DFT results

Ti2MnFe3(10-10) surface (space group P6_3/mmc) (slab: large) was studied in RPBE, where its DFT (RPBE) adsorption energy for O* equals -2.59 eV.
Pd5SnSe2(001) surface (space group I4/mmm) was studied in RPBE, where its DFT (RPBE) adsorption energy for O* equals 2.59 eV, its ΔE_ads(OH) at the RPBE level equals 1.63 eV and its RPBE adsorption energy of O relative to that of OH equals 0.96 eV.
The (11-20) surface of Fe3Co2 (space group R-3m) (slab: large) was studied in RPBE, where its DFT (RPBE) adsorption energy for O* equals -0.532 eV.
Fe7Al3(510) surface (space group C2/m) was studied in RPBE, where its DFT (RPBE) adsorption energy for O* equals -0.643 eV.
Within RPBE, the (001) surface of Tb2Pd5Ge2 (space group P4/mmm) is found to have a DFT (RPBE) adsorption energy for O* of -1.54 eV, a ΔE_ads(CO) at the RPBE level of -0.90 eV and a RPBE adsorption energy of O relative to that of CO of -0.641 eV.
PuNi3-type NdIr3(0001) surface was studied in RPBE, where its DFT (RPBE) adsorption energy for O* equals -0.91 eV, its DFT (RPBE) adsorption energy for N* equals -0.62 eV and its nitrogen adsorption energy minus oxygen adsorption energy calculated with the RPBE functional equals 0.291 eV.
Within RPBE, the (001) surface of Tm2Rh3Ge5 (space group C2/c) is found to have a DFT (RPBE) adsorption energy for O* of -0.20 eV, a ΔE_ads(CO) at the RPBE level of -1.01 eV and a RPBE adsorption energy of O relative to that of CO of 0.81 eV.
Within RPBE, Ba2Pd5As3(010) surface (space group Ibam) (slab: large) is found to have a DFT (RPBE) adsorption energy for O* of 0.85 eV, a ΔE_ads(CO) at the RPBE level of -1.12 eV and a RPBE adsorption energy of O relative to that of CO of 1.964 eV.
Within RPBE, HgIn4As4Se(11-20) surface (space group R3m) (remark: relaxed again to a volume 9% larger than its try's) is found to have a DFT (RPBE) adsorption energy for O* of 1.11 eV, a ΔE_ads(CO) at the RPBE level of -0.06 eV and a RPBE adsorption energy of O relative to that of CO of 1.17 eV.
B2 YZn(110) surface was studied in RPBE, where its DFT (RPBE) adsorption energy for O* equals -2.519 eV.
Within RPBE, Ir3Se8 (space group R-3) (remark: +0.98 eV on another face) is found to have a DFT (RPBE) adsorption energy for O* of 1.85 eV.
Within RPBE, Ta3GaC2(0001) surface (space group P6_3/mmc) (slab: large) is found to have a DFT (RPBE) adsorption energy for O* of -2.012 eV.